Simulation summary

Formula, Symmetry, System, Method, Remark, Result, measured
orthorhombic silver telluride Ag2Te, Cmcm, -, HSE, doubtful: it relaxed to a cell whose proportions differ from the given one's by over 8%, calculated band gap 1.2 eV, Ag2Te (P21/c): band gap = 0.02 eV
Ca2PbCl6, P-31m, "+1.5% biaxial strain in the (0001) plane, other dimensions held", r²SCAN+D3(BJ), -, strain energy per atom 1.856 meV per atom; average in-plane stress (tensile positive) 0.886 GPa, -
cubic LaAu4Sn intermetallic, F-43m, -, r²SCAN, -, DOS within ~0.2 eV of E_F 0.373 states/eV per atom, -
Mg2HfZrN4, P2/m, +1% biaxial strain in the (001) plane, rev-vdW-DF2, doubtful, effective mass of electrons 0.38 m₀, -